1. SrCuO2 (Cmcm): DFT (r2SCAN) mass density 5.34 g/cm3, cohesive energy 4.78 eV atom⁻¹; vs measured: density = 5.32 g/cm³ (single crystal, X-ray density)
2. Co2TcO4 (Imma): r2SCAN+U mass density 5.94 g/cm3, energy relative to the most stable decomposition products -22 meV atom⁻¹
3. vanadium rhenium carbide VRe₃C (#194): DFT (r2SCAN) mass density 16.49 g/cm3, energy relative to the most stable decomposition products 76 meV atom⁻¹, cohesive energy 7.16 eV atom⁻¹, density of states at the Fermi level 0.68 per eV per atom
4. Ti₅CuSn₃ intermetallic (#193): DFT (r2SCAN) mass density 6.82 g/cm3, energy relative to the most stable decomposition products -32 meV atom⁻¹, cohesive energy 4.50 eV atom⁻¹, density of states at the Fermi level 0.64 per eV per atom
5. lithium copper hafnium sulfide Li₂Cu₂HfS₄ (#16): DFT (PBE) mass density 4.16 g/cm3, energy relative to the most stable decomposition products 55 meV atom⁻¹, cohesive energy 4.19 eV atom⁻¹
6. rubidium thallium indium iodide Rb₅Tl₂In₂I₉ (#71): DFT (r2SCAN) mass density 4.31 g/cm3, energy relative to the most stable decomposition products 16 meV atom⁻¹, cohesive energy 2.57 eV atom⁻¹
7. lithium cobalt iodide Li₂CoI₄ (#121): r2SCAN+U+rVV10 mass density 4.02 g/cm3, energy relative to the most stable decomposition products 11 meV atom⁻¹
8. SmGa₄ intermetallic (#139): DFT (r2SCAN) mass density 7.25 g/cm3, energy relative to the most stable decomposition products 71 meV atom⁻¹, density of states at the Fermi level 0.28 per eV per atom
9. cadmium gallium antimonide Cd₃GaSb₃ (#187): r2SCAN+rVV10 mass density 6.51 g/cm3, energy relative to the most stable decomposition products 246 meV atom⁻¹, cohesive energy 2.06 eV atom⁻¹, density of states at the Fermi level 0.43 per eV per atom
10. Sr₂CoSbO₆ (#2): DFT (r2SCAN) mass density 6.22 g/cm3, cohesive energy 5.00 eV atom⁻¹
11. lithium cobalt chromium oxide Li₃Co₄Cr₃O₁₀ (#5): r2SCAN+U mass density 5.26 g/cm3, energy relative to the most stable decomposition products 35 meV atom⁻¹
12. cesium strontium hydride CsSrH₃ (#221): DFT (r2SCAN) mass density 3.23 g/cm3, energy relative to the most stable decomposition products 23 meV atom⁻¹, cohesive energy 2.38 eV atom⁻¹
13. lithium strontium chloride LiSrCl₃ (#194): r2SCAN+rVV10 mass density 3.20 g/cm3, cohesive energy 3.97 eV atom⁻¹
14. K₄Cr₃Br₇F₆ (#174): r2SCAN+U mass density 3.47 g/cm3, energy relative to the most stable decomposition products 43 meV atom⁻¹
15. sodium lanthanum germanide NaLaGe (#62): DFT (r2SCAN) mass density 4.77 g/cm3, cohesive energy 3.54 eV atom⁻¹, density of states at the Fermi level 0.03 per eV per atom
16. ScTiNb₂CN₃ (#156): DFT (r2SCAN) mass density 6.53 g/cm3, energy relative to the most stable decomposition products 12 meV atom⁻¹, cohesive energy 7.02 eV atom⁻¹, density of states at the Fermi level 0.04 per eV per atom
17. RbMn₂AsS (#65): r2SCAN+rVV10 mass density 4.27 g/cm3, energy relative to the most stable decomposition products 5 meV atom⁻¹, cohesive energy 3.73 eV atom⁻¹
18. spinel CdIn₂S₄: r2SCAN+rVV10 mass density 4.86 g/cm3, energy relative to the most stable decomposition products -43 meV atom⁻¹, cohesive energy 3.52 eV atom⁻¹; vs measured: density = 4.93 g/cm³ (spinel)
19. NaLi₂B₂O₄F (#15): DFT (r2SCAN) mass density 2.45 g/cm3, cohesive energy 5.48 eV atom⁻¹
20. zirconium nickel telluride Zr₆NiTe₂ (#189): DFT (PBE) mass density 7.44 g/cm3, energy relative to the most stable decomposition products -44 meV atom⁻¹, cohesive energy 5.79 eV atom⁻¹, density of states at the Fermi level 0.56 per eV per atom
21. ordered Hg₀.₅Cd₀.₅P₄ (#2): DFT (r2SCAN) mass density 4.41 g/cm3, cohesive energy 2.92 eV atom⁻¹
22. MoSi2-type Ti₂Pd: DFT (PBE) mass density 6.91 g/cm3, energy relative to the most stable decomposition products -39 meV atom⁻¹, cohesive energy 5.21 eV atom⁻¹, density of states at the Fermi level 0.63 per eV per atom
23. iron oxide Fe₂O₃ (#36): r2SCAN+U mass density 3.34 g/cm3, energy relative to the most stable decomposition products 145 meV atom⁻¹; vs measured: Fe2O3 (hematite, R-3c): density = 5.27 g/cm³ (X-ray)
24. LiNbCo₂ intermetallic (#225): DFT (r2SCAN) mass density 7.11 g/cm3, energy relative to the most stable decomposition products 127 meV atom⁻¹, cohesive energy 4.30 eV atom⁻¹, density of states at the Fermi level 0.34 per eV per atom